DFT results

Within DFT (PBEsol), the (010) surface of Zr2NiZnAl2 (space group C2/m) (5.7 Å film) is found to have an average distance from each atom to its closest neighbor of 2.559 Å, a distance between the top and bottom atomic planes of the slab of 4.199 Å and a minimum nearest-neighbour distance of 2.317 Å. Within DFT (PBE), rhombohedral SrCu4As2 (10-10) (space group R-3m) (thickness t = 3.6 Å) is found to have an average distance from each atom to its closest neighbor of 2.473 Å, a distance between the top and bottom atomic planes of the slab of 3.668 Å and a minimum nearest-neighbour distance of 2.328 Å. Within DFT (PBE), tetragonal ZrHfO4 (100) (space group I-4m2) (thickness t = 4.0 Å) is found to have an average distance from each atom to its closest neighbor of 2.007 Å, a distance between the top and bottom atomic planes of the slab of 3.861 Å and a minimum nearest-neighbour distance of 1.952 Å. tetragonal MnAu4 (110) (space group I4/m) (thickness t = 4.6 Å) was studied in DFT (PBEsol), where its average distance from each atom to its closest neighbor equals 2.684 Å, its distance between the top and bottom atomic planes of the slab equals 3.232 Å and its minimum nearest-neighbour distance equals 2.654 Å. Within DFT (PBEsol), trigonal Al2InGa3Sb6 (10-10) (space group P31m) (thickness t = 6.6 Å) is found to have an average distance from each atom to its closest neighbor of 2.650 Å, a distance between the top and bottom atomic planes of the slab of 5.101 Å and a minimum nearest-neighbour distance of 2.612 Å. Within DFT (PBEsol), the (110) surface of NaC (space group I41/acd) (11.9 Å film) is found to have an average distance from each atom to its closest neighbor of 1.898 Å, a distance between the top and bottom atomic planes of the slab of 10.46 Å and a minimum nearest-neighbour distance of 1.261 Å. Within DFT (PBE), orthorhombic TaMo (100) (space group Cmmm) (thickness t = 11.3 Å) is found to have an average distance from each atom to its closest neighbor of 2.700 Å, a distance between the top and bottom atomic planes of the slab of 9.565 Å and a minimum nearest-neighbour distance of 2.628 Å. tetragonal Si3CGe2 (100) (space group I-4m2) (thickness t = 5.5 Å) was studied in DFT (PBE), where its average distance from each atom to its closest neighbor equals 2.184 Å, its distance between the top and bottom atomic planes of the slab equals 4.752 Å and its minimum nearest-neighbour distance equals 1.883 Å. The (11-20) surface of CdZnO2 (space group P3m1) (10.1 Å film) was studied in DFT (PBEsol), where its average distance from each atom to its closest neighbor equals 1.984 Å, its distance between the top and bottom atomic planes of the slab equals 8.915 Å and its minimum nearest-neighbour distance equals 1.865 Å. Within DFT (PBE), rhombohedral MnCu (11-20) (space group R-3m) (thickness t = 5.1 Å) (remark: not the ground state) is found to have an average distance from each atom to its closest neighbor of 2.515 Å, a distance between the top and bottom atomic planes of the slab of 4.197 Å and a minimum nearest-neighbour distance of 2.453 Å. Within DFT (PBEsol), tetragonal LaNi2Ge2 (100) (space group I4/mmm) (thickness t = 8.3 Å) is found to have an average distance from each atom to its closest neighbor of 2.452 Å, a distance between the top and bottom atomic planes of the slab of 6.598 Å and a minimum nearest-neighbour distance of 2.317 Å. Within PBE+D3(BJ), an atomically thin sheet of 3R-niobium disulfide (number of layers: 4) is found to have an average distance from each atom to its closest neighbor of 2.466 Å, a thickness d from the bottommost to the topmost atom of 20.90 Å and an average interlayer spacing of 5.921 Å.